Calculated properties

PBEsol on rescaled r²SCAN geometries run on Pt2Si (I4/mmm), free-standing 0.66 nm thick (101) film, slab of 6 atomic planes cleaved to leave Pt 0.82 Å above the underlying Si plane on each face, conduction along [010] at 300 K (remark: not checked against measurements) finished: G_ball/W = 4.20 G₀/nm, ballistic conductance per unit cross-sectional area = 0.497 ×10¹⁵ S/m², ballistic conductance per area normalized to the bulk value = 0.993, σ/σ_bulk in the constant relaxation time approximation with τ = τ_bulk = 0.920
r²SCAN on HSE06 geometries run on diamond cubic Si, complex of a substitutional Au atom and interstitial vanadium, charge -1, spin 3/2, about C3v symmetry, nucleus: Si with 4 Si at 2.35 to 2.36 Å, 6.09 Å from the atom with the most spin, mean of 6 alike (remark: sensitive to the k-mesh) finished: Voronoi atomic spin population ρ = -0.008 electrons
r²SCAN+rVV10//rev-vdW-DF2 run on reaction Ru(EtCp)2* → Ru(cyclo[C(CHCH3)CHCHCHCH])(EtCp)* + H* on Al-terminated RuAl(100) precovered with 1.9 (EtCp) per nm², slab cell with a surface area of 1.61 nm² (remark: the same calculation in rev-vdW-DF2 missed its lab check on clean surfaces' barriers; the layer has a lower arrangement that the search missed; the layer rearranges into a higher form than its reference, and a lower one may exist; the search may have missed a lower arrangement of the layer) finished: forward activation barrier from the adsorbed reactant = 2.11 eV, transition-state energy referenced to the vapor-phase reactant = 1.17 eV, ΔE_a,app (covered − clean), with gas-phase reference states = 0.73 eV
r²SCAN with HSE06 band edges run on luzonite Ga0.75Al0.25As (P-43m), Co incorporated on the Al sublattice (CoAl), ordered alloy, under the most favorable growth conditions for the defect, Δμ_Co = -0.17 eV and Δμ_Al = -0.91 eV relative to the elemental phases (remark: not converged with the cell's size; not checked against measurements) finished: charge-state 0 formation energy (E_F at the VB maximum) = 1.64 eV
DFT-HSE06 run on 4H-SiC (P63mc), Si on C's site next to Ti on Si's site, in its lowest form at each charge (remark: not checked against measurements) finished: ΔV_rel (q = -1, E_F = E_V) = 19.9 Å³, charge-state -1 relaxation volume, Fermi level pinned to the conduction band edge = 19.6 Å³, gradient of formation energy against tensile biaxial strain, (001) plane, charge -1, p-type limit (E_F at VBM) = -615 meV/%, rate of change of the formation energy with uniaxial-stress tensile strain along [100], q = -1, Fermi energy at the valence band edge, lowest value over orientations = -249 meV/%, upper limit over orientations of the formation energy vs. tensile strain slope, uniaxial stress along [100], charge -1, Fermi energy at the valence band edge = -231 meV/%
PBE0-D3(BJ)/SMD//B3LYP-D4 run on SiF3-N(SiH3)2 + H2O reaction in aqueous solution (H2PO4⁻-assisted Si–N cleavage, silicon nitride cluster model), extra explicit waters: 3, etchant: 1 M, mechanism: associative (remark: this method missed its lab check; another of the molecules may react from a side branch more easily; another path, with a much lower barrier, may be taken instead; ωB97M-V's Si-N barriers are far below those from measured etch rates) finished: overall free-energy barrier ΔG‡ (25 °C, largest climb from the reactants or any earlier minimum) = 46.5 kJ mol⁻¹
r²SCAN on HSE06 geometries run on hexagonal La2O3, F-Zr pair (FO–ZrLa), charge -1, spin 1/2, on the O site with 6 La at a mean 2.73 Å, about C1 symmetry, nucleus: La with 7 O at 2.31 to 2.78 Å, 6.68 Å from the atom with the most spin (remark: the cell is far too small for this state; the isotropic part lacks core polarization) finished: ¹³⁹La isotropic hyperfine coupling constant = 18.8 MHz, anisotropic ¹³⁹La hyperfine coupling constant b (A∥ = a + 2b) = -0.34 MHz
RPBE ΔSCF on r²SCAN+rVV10 geometries run on TiN(111) slab capped by a complete O plane in place of the next N plane, with one O–H bond per three capping O atoms, C atom (bonded to 2 F, and to O and Ti of the surface) of intact adsorbed CF2, adsorbed at an areal density of 1.08/nm² (remark: not checked against measurements; an idealized termination; at best metastable, as a reacted form is lower) finished: XPS chemical shift of C 1s vs. C bonded to 2 F in CF2(g) (adsorbate-free surface work function added) = -5.90 eV
RPBE//rev-vdW-DF2 run on atomic H adsorbed on Si-terminated Mo3Si(110) precovered with 8.9 F per nm², 1.35 nm² cell (remark: the same calculation in rev-vdW-DF2 missed its lab check on clean surfaces; the surface itself rearranges) finished: formation energy referenced to gas-phase H2 = -0.13 eV, adsorption energy difference from the bare surface (positive if weaker) = -0.20 eV
ωB97M-V/C-PCM//B3LYP-D4 run on oxidation by aqueous H2SO5 of the Si–Si bond in silicon modeled as a Si(SiH3)2F–SiH3 cluster, 3 additional explicit water molecules, 1 M preassociated etchant, stepwise oxidation (remark: this method missed its lab check; the change with temperature is unreliable) finished: common logarithm of the transition-state theory (TST) rate per bond per second with 1 molar pre-associated etchant at 80 °C = -7.2, common logarithm of the transition-state theory (TST) rate per bond per second with 1 molar pre-associated etchant at 130 °C = -5.9
binary-encounter-Bethe (BEB) theory on G0W0 levels//ωB97X-D3(BJ) run on gaseous NbO2F, name: fluorodioxoniobium (remark: not checked against measurements) finished: electron-impact ionisation rate coefficient for Maxwellian electrons at kT = 2 eV = 1e-16 m³/s, electron-impact ionisation rate coefficient for Maxwellian electrons at kT = 3 eV = 1.1e-15 m³/s, electron-impact ionisation rate coefficient for Maxwellian electrons at kT = 5 eV = 8.6e-15 m³/s, electron-impact ionisation rate coefficient for Maxwellian electrons at kT = 10 eV = 5.1e-14 m³/s
r²SCAN molecular dynamics run on rearranged form of amorphous Al2O3 with F, then modified (O replaced by 2 F: 0.9 per nm²), recoil ejection of AlF from the surface, collective outward surface-normal recoil of 27.5 eV on AlF with its co-shared ligands, 3 Al-O, 1 Al-F and 1 F-Al substrate bonds, Al 3.95 Å below the highest atom, 1.11 nm² cell, 0 K, one trajectory (remark: a learned potential made the glass) finished: rise in potential energy 56.03 fs into the simulation = 15.38 eV, rise in potential energy 69.13 fs into the simulation = 16.20 eV, rise in potential energy 82.38 fs into the simulation = 16.30 eV, rise in potential energy 97.37 fs into the simulation = 16.91 eV, rise in potential energy 114.3 fs into the simulation = 17.04 eV
HSE06 ΔSCF on r²SCAN+rVV10 geometries run on pristine InP(110), Cl atom (bonded to Mo; Cl-Mo 2.28 Å) of intact adsorbed MoO2Cl2, adsorbed at an areal density of 0.68/nm² (remark: not checked against measurements; less sure, as electrons probably drifted into a level that the hole pulls down) finished: E_B(Cl 2p3/2) − E_B(Cl 2p3/2, Cl bonded to Mo in MoO2Cl2 gas) = -2.94 eV
ωB97X-D3(BJ) (ωB97X-V for some structures) run on bimolecular gas-phase exchange MoBr4 + Al(CH3)3 → Mo(CH3)Br3 + Al(CH3)2Br finished: relative entropy of the step-2-of-2 transition state with respect to the separated reactants at 298 K and 1 bar, triplet pathway = -192.3 J/(mol K), ZPE contribution to the activation enthalpy ΔH‡ relative to separated reactants, triplet path, step 2 of 2 = 7.4 kJ mol⁻¹
LAK ΔSCF on r²SCAN geometries run on a-InGaO (In:Ga = 1:2), O atom (neighbours Ga at 1.81 Å (which has 4 O), Ga at 1.87 Å (4 O), In at 2.20 Å (6 O)), quenched structure 6, no defects (remark: not checked against measurements; a learned potential made the glass) finished: O 1s XPS binding energy shift vs. the mean over O atoms in the defect-free film = 0.17 eV
harmonic transition-state theory on r²SCAN+rVV10//rev-vdW-DF2 run on the reaction CH3CH(CH3)OH* → CH3C(CH3)OH* + H* on Ru(0001) precovered with 1.9 (MeCp) per nm², 1.59 nm² cell (remark: the same calculation in rev-vdW-DF2 missed its lab check on clean surfaces' barriers; may be too fast, as any rise to the separated fragments isn't counted) finished: log10(k_f/s⁻¹) at 200 °C = 4.2, log10(k_f/s⁻¹) at 300 °C = 5.6, log10(k_f/s⁻¹) at 400 °C = 6.7
rev-vdW-DF2 run on the reaction Al(CH3)2Cl* + CuI* → Al(CH3)2ClI* + Cu* on Al/Cu-terminated η2-CuAl(001) (axes b < c < a) (remark: this method missed its lab check; no saddle was found on the path; further bonds break past the saddle) finished: top of the proposed energy profile, referenced to the individually adsorbed reactants = 0.98 eV
TASK run on interstitial Cl near the interface of amorphous Al2O3 on amorphous InGaZnO4, 0.9 Å into the amorphous InGaZnO4 from interface 1, bonded to 1 Ga + 1 Zn at charge +1, bonded to 1 Ga + 1 Zn at charge -1 (remark: one site in one model; includes a wider rearrangement of the stack; involves a charge at which the stack's own anions bond to each other; the defect moves or rebonds away from this site; not converged with the cell's size; the same calculation in HSE06 missed its lab check) finished: effective correlation energy U (negative for negative-U behavior), charge state 0 = -0.75 eV
DFT-r2SCAN run on a-InGaO (In:Ga = 1:1), O atom (neighbours Ga at 1.89 Å (which has 4 O), Ga at 1.93 Å (4 O), Ga at 1.97 Å (5 O); 2.45 Å from the defect) at an O vacancy holding two H (charge 0; as two H on metals; the missing O was bonded to 3 Ga; nearest metals Ga at 1.6 Å, Ga at 2.1 Å, Ga at 2.4 Å, In at 3.3 Å and Ga at 3.4 Å) (remark: such values missed their lab check; a learned potential made the glass; includes a lasting rearrangement of the glass) finished: ¹⁷O NMR quadrupolar coupling parameter C_Q = 4.99 MHz, quadrupolar asymmetry parameter η_Q = 0.54
r²SCAN on HSE06 geometries run on argutite (GeO2), Si-vacancy pair (SiGe–VGe), charge -3, spin 1/2, about C1 symmetry, nucleus: O with 1 Si at 1.80 Å and 1 Ge at 1.93 Å, with the most spin (remark: in a test radical the isotropic part was over 25% off the all-electron value) finished: isotropic hyperfine parameter a for ¹⁷O = -104 MHz, electron–nuclear dipolar coupling constant T for ¹⁷O (A∥ = A_iso + 2T) = -121 MHz
PBEsol ΔSCF on r²SCAN+rVV10 geometries run on clean Mo(110), Si atom (bonded to 3 H and N, and to 2 Mo of the surface) of intact adsorbed SiH3(NMe2), adsorbed at an areal density of 0.89/nm² (remark: its lab check passed, but had no case like this; at best metastable, as a reacted form is lower) finished: Si 2p3/2 core-level binding energy relative to E_F (calibrated against one experimental peak) = 100.34 eV
PBEsol ΔSCF on r²SCAN+rVV10 geometries run on bare Rh(111), surface Rh atom (bonded to 9 Rh, and to W of the adsorbate; 0.1 Å below the adsorbate-free surface's top heavy atom) beside intact adsorbed WCl5, coverage 1.01 per nm² (remark: its lab check passed, but had no case like this; includes a rearrangement of the slab; may be in another magnetic state; at best metastable, as a reacted form is lower) finished: Rh 3d5/2 core-level binding energy relative to E_F (calibrated against one experimental peak) = 307.07 eV, binding energy offset of the rhodium 3d5/2 photoemission peak from the substrate's own peak = -0.15 eV
DFT-PBEsol run on Re_2 supported on bare W2N(001) with the tetragonal β-Mo2N structure, lowest-energy structure found, surface reactions included (remark: it reacts with the surface, and a lower structure may well be missing; the surface is metastable, as it has a lower form) finished: minimum Re-Re interatomic distance in the cluster = 3.15 Å, nearest-neighbor distance to a surface N atom = 1.94 Å, cluster charge by Bader (QTAIM) partitioning = -0.10 e, net spin magnetisation of the cluster by Hirshfeld partitioning = 0.0 μ_B, adhesion energy relative to the free cluster frozen in its supported geometry (positive = bound) = 14.93 eV
HISS + one-dimensional multiphonon theory with HSE06 coupling run on ZB GaAs, O-vacancy pair (OAs–VGa), spin state with total moment 1 μB for defect charge -1 and 0 μB for defect charge -2 (remark: from an extrapolated curve; other routes probably dominate; such values missed their lab check badly, and real capture can be far faster) finished: direct multiphonon-emission cross section for conduction-band electron capture at 300 K, q = -1 = 1.1e-21 cm²
scalar-relativistic LDA run on pair of neutral Lu atoms in vacuum, ΔE = E_pair − ΣE_atom, lowest electronic state identified (remark: not checked against measurements) finished: interatomic potential at 0.9 Å = 420.9 eV, interatomic potential at 1 Å = 248.7 eV, interatomic potential at 1.1 Å = 150.7 eV, interatomic potential at 1.2 Å = 93.87 eV, interatomic potential at 1.3 Å = 58.94 eV, interatomic potential at 1.4 Å = 37.26 eV
DFT-HSE06 run on diamond-cubic Ge (Fd-3m), interstitial Co (Co(i)), at the measured lattice, charge +1, spin 1, about Td symmetry, nucleus: Ge with 4 Ge at 2.44 to 2.45 Å, 4.98 Å from the atom with the most spin, mean of 4 alike finished: Voronoi atomic spin population ρ = -0.002 electrons, net s-electron spin within the atom's projector augmented-wave sphere = -0.001 electrons, integrated p spin density inside the atomic PAW sphere = -0.001 electrons
r²SCAN+rVV10 run on amorphous HfO2 with 6.7 OH per nm², band of the torsion of OH bonded to Hf (mixed with the antisymmetric Hf-O stretch of OH bonded to two Hf; the lower in wavenumber of 2 such; one mode per cell), 1.2 nm² cell (remark: such values missed their lab check in r2SCAN+rVV10; one small patch, and a learned potential made the glass; less sure, as it couples to atoms that were held) finished: harmonic frequency = 382 cm^-1
DFT-HSE06 run on an O vacancy near the interface of Al2O3 on As-terminated In0.5Ga0.5As(001), 1.8 Å into the amorphous Al2O3 from interface 1, the upper As-terminated (001) face of In0.5Ga0.5As against Al2O3, total charge 0, reaction: the O vacancy + H2 → 2 H on its cations (remark: one path at one site in one model; an end point may not be fully relaxed; the path dips below its start; not checked against measurements) finished: ΔE_IS vs. neutral site + H2(g) = 0.67 eV
rev-vdW-DF2 run on clean Re(0001), ordered monolayer of the phosphonic acid C6H7O3P (R-PO(OH)2 → RPO3H* + ½ H2, R = phenyl), surface density 4.36 molecules per nm², 2 in each cell (remark: not checked against measurements) finished: reaction energy per molecule relative to the uncoated surface and gas-phase molecules (negative = favorable) = -2.65 eV, area-normalized reaction energy with respect to the uncoated substrate and the vapor (negative values favorable) = -11.5 eV/nm², work function Φ of the uncoated substrate = 5.28 eV
HSE06 ΔSCF on r²SCAN geometries run on amorphous phase of In-Ga-Zn-O with 2:1:3 cation stoichiometry, In atom (with a share of the trapped electrons; neighbours O at 2.06, 2.18 and 2.19 Å; nearest metal In at 2.74 Å; 4.54 Å from the defect) at interstitial H (charge -1; as a hydroxyl; nearest metals Zn at 2.4 Å, Zn at 2.5 Å, Ga at 2.5 Å, In at 2.8 Å and Ga at 3.0 Å) (remark: not checked against measurements; a learned potential made the glass; metals trap two of the electrons, and in HSE06 such forms are almost never as stable as charge +1; includes a lasting rearrangement of the glass; without the cell's charged background, about 0.2 eV higher per unit of positive charge) finished: In 3d XPS binding energy shift vs. the mean over In atoms in the defect-free film = -0.08 eV
PBEsol on HSE06 geometries run on rutile TiO2, Zn incorporated on the Ti sublattice (ZnTi), charge state -1, total spin 1/2, point group approx. Cs (remark: this charge is never the stable one) finished: N↑ − N↓ summed over all O atoms = 1.10 electrons, N↑ − N↓ summed over all Ti atoms = -0.10 electrons, N↑ − N↓ summed over all Zn atoms = 0.00 electrons
PBE0-D3(BJ) on r²SCAN+rVV10 geometries run on Al3O3N (amorphous), reaction Al-O + HBr → Al-Br + H-O of one molecule with one Al-O bond, one representative scissile bond of 1.76 Å making angles of 93° and 137° at O, first shells: 2 O and 2 N around the attacked Al, 3 Al around the leaving O (remark: a learned potential made the glass; the attacked bond doesn't fully break) finished: theoretical Γ-point band gap of the cell at the transition state = 5.52 eV, theoretical Γ-point band gap of the product supercell = 5.59 eV